* HfZrO4 in Pc, interstitial In, an ordered alloy, in the lowest form on its migration path: PBEsol (remark: a rival form or path lies close; not checked against measurements) relaxation volume ΔV_rel of the +1 charge state, Fermi energy at the valence band edge 19.1 Å³, relaxation volume at charge +1, Fermi level at the bottom of the conduction band 21.4 Å³
* BN in F-43m, C on N's site next to a vacancy of N, in its lowest form at each charge: r2SCAN (remark: not checked against measurements) relaxation volume ΔV_rel of the +1 charge state, Fermi energy at the valence band edge 3.6 Å³, relaxation volume at charge +1, Fermi level at the bottom of the conduction band 4.2 Å³, lowest (most negative or least positive) strain derivative of the formation energy among defect orientations, (001) biaxial tension, charge state +1, Fermi level at the valence band maximum -157 meV/%, largest (most positive) strain derivative of the formation energy among defect orientations, (001) biaxial tension, charge state +1, Fermi level at the valence band maximum -103 meV/%, strain sensitivity of the defect formation energy under [110] uniaxial tensile stress, signed minimum over orientations (q = +1, Fermi level at VBM) -81 meV/%, upper limit over orientations of the formation energy vs. tensile strain slope, uniaxial stress along [110], charge +1, Fermi energy at the valence band edge -38 meV/%
* m-HfO2, O–Si complex (O_i–Si_Hf), ground-state configuration in each charge state: r2SCAN (remark: not checked against measurements) relaxation volume ΔV_rel of the +1 charge state, Fermi energy at the valence band edge 0.1 Å³, relaxation volume at charge +1, Fermi level at the bottom of the conduction band 1.0 Å³
* β-Si3N4 in P63/m, Hg on Si's site, in its lowest form at each charge: DD-r²SCAN (remark: not checked against measurements) relaxation volume ΔV_rel of the -2 charge state, Fermi energy at the valence band edge 17.2 Å³, relaxation volume at charge -2, Fermi level at the bottom of the conduction band 12.7 Å³, gradient of formation energy against tensile biaxial strain, (001) plane, charge -2, p-type limit (EF at VBM) -412 meV/%, strain sensitivity of the defect formation energy under [100] uniaxial tensile stress, signed minimum over orientations (q = -2, Fermi level at VBM) -164 meV/%, upper limit over orientations of the formation energy vs. tensile strain slope, uniaxial stress along [100], charge -2, Fermi energy at the valence band edge -38 meV/%
* PtSi in Pnma, interstitial O: PBEsol (remark: the crystal distorts easily, so it may depend on the cell; may depend on the cell's size) Ω_rel (supercell size: 192 sites) 10.8 Å³, shortest defect–Si distance 1.66 Å, Bader charge on the O point-defect atom -1.61 e
* α-Al2O3 in R-3c, O vacancy, ground-state configuration in each charge state: DD-r²SCAN (remark: not checked against measurements) relaxation volume ΔV_rel of the +1 charge state, Fermi energy at the valence band edge 0.7 Å³, relaxation volume at charge +1, Fermi level at the bottom of the conduction band 8.7 Å³
* wurtzite AlN in P63mc, Mn on Al's site, in its lowest form at each charge: r2SCAN (remark: not checked against measurements) relaxation volume ΔV_rel of the -1 charge state, Fermi energy at the valence band edge 5.9 Å³, relaxation volume at charge -1, Fermi level at the bottom of the conduction band -0.9 Å³, gradient of formation energy against tensile biaxial strain, (001) plane, charge -1, p-type limit (EF at VBM) -214 meV/%, ∂E_form/∂ε for [100] uniaxial loading with free lateral relaxation, tensile strain positive, charge -1, Fermi energy at the VBM -76 meV/%
* L12 Al3Sc, substitutional Ti on the Sc site: r2SCAN (remark: not checked against measurements) trace of the relaxation volume tensor -7.0 Å³, dE_f/dε for biaxial strain in the (001) plane, tension positive 65 meV/%, formation energy change per unit tensile strain under [100] uniaxial stress 27 meV/%
* RhAl in Pm-3m, F bound to the Al vacancy, F coordinated by 8 Rh and 6 Al: r2SCAN (remark: rough, from a coarse k-mesh) trace of the relaxation volume tensor -1.9 Å³
* zinc-blende ZnS in F-43m, S vacancy, ground-state configuration in each charge state: r2SCAN (remark: not checked against measurements) relaxation volume in charge state 0 -19.6 Å³, biaxial strain coefficient of the formation energy, (001) plane, tensile strain positive, charge state q = 0 77 meV/%, strain derivative of the defect formation energy for uniaxial stress along [110] (tensile strain positive), charge state 0, minimum over defect orientations 18 meV/%, strain derivative of the defect formation energy for uniaxial stress along [110] (tensile strain positive), charge state 0, maximum over defect orientations 61 meV/%
* rock-salt ZrN in Fm-3m, H on N's site: PBEsol (remark: not checked against measurements) trace of the relaxation volume tensor 0.0 Å³, dE_f/dε for biaxial strain in the (001) plane, tension positive 1 meV/%, formation energy change per unit tensile strain under [100] uniaxial stress 0 meV/%
* β-Ga2O3 in C2/m, N–Cl complex (N_O–Cl_O), ground-state configuration in each charge state: r2SCAN (remark: the pair may not be bound; not checked against measurements) relaxation volume ΔV_rel of the +2 charge state, Fermi energy at the valence band edge 14.5 Å³, relaxation volume at charge +2, Fermi level at the bottom of the conduction band 28.9 Å³, gradient of formation energy against tensile biaxial strain, (001) plane, charge +2, p-type limit (EF at VBM) -294 meV/%, ∂E_form/∂ε for [100] uniaxial loading with free lateral relaxation, tensile strain positive, charge +2, Fermi energy at the VBM -102 meV/%
* rhombohedral LaAlO3 in R-3c, substitutional Cu on the Al site, ground-state configuration in each charge state: DD-r²SCAN (remark: rough, as the host's stress is far from linear; not checked against measurements) relaxation volume ΔV_rel of the -1 charge state, Fermi energy at the valence band edge 8.3 Å³, relaxation volume at charge -1, Fermi level at the bottom of the conduction band 9.7 Å³
* cubic CaF2, vacancy–O complex (V_F–O_F), at the lowest point of the migration energy curve: HSE06 (remark: not checked against measurements) relaxation volume in charge state 0 1.3 Å³
* beta-NiAl, substitutional Si on the Al site: r2SCAN (remark: not checked against measurements) trace of the relaxation volume tensor -2.1 Å³, dE_f/dε for biaxial strain in the (001) plane, tension positive 17 meV/%, formation energy change per unit tensile strain under [100] uniaxial stress 5 meV/%
* YSi in Cmcm, Si vacancy: r2SCAN (remark: it's magnetic in only some functionals) Ω_rel (supercell size: 192 sites) 0.1 Å³, shortest vacancy–Si distance 2.51 Å